Computed values

ordered Cd₀.₅Hg₀.₅S in Cm, monoclinic
functional: r²SCAN
mean electron mass: 0.08 electron masses